Computed values

Pt3IrAl4 (R3), +2% uniaxial strain along [0001]; PET-MAD-S 1.6 (machine-learned potential); volume 14 Å³/atom
Mg<sub>3</sub>SSe<sub>2</sub> (P-3m1); r2SCAN meta-GGA; calculated smallest direct gap 3.480 eV
Ga<sub>7</sub>Sn (R3); r2SCAN meta-GGA; density of states within about 0.2 eV of the Fermi level 0.375 states/eV per atom
Zn<sub>4</sub>S<sub>3</sub>Se (Pm); GGA-PBEsol; lowest optical phonon at the zone centre (negative if imaginary) 58.62 cm⁻¹; mean electronic relative permittivity 6.428; long-wavelength refractive index (mean over directions) 2.535
24R-carborundum, +1% biaxial strain in the (0001) plane; GGA-PBEsol; lattice constant a 3.112 Å; lattice constant c 60.32 Å; density 3.159 g/cm³; mean distance to the nearest neighbour 1.892 Å; shortest distance from Si to its first shell of neighbours 1.891 Å; longest distance from Si to its first shell of neighbours 1.902 Å [experiment: unstrained SiC (27R, R3m): a = 3.08, c = 68 Å; unstrained SiC (alpha, wurtzite, P63mc): density 3.21 g/cm³ (300 K)]
Pd<sub>4</sub>CaBaAs<sub>4</sub> (I4/mmm); WC; density of states within about 0.2 eV of the Fermi level 0.376 states/eV per atom
manganese thiophosphate (C2/m), +2% biaxial strain in the (001) plane; r2SCAN meta-GGA; magnetic moment 0.0 μB/atom
PtSn<sub>2</sub>S<sub>6</sub> (P-3m1); PBE+D3(BJ); calculated band gap 0.6 eV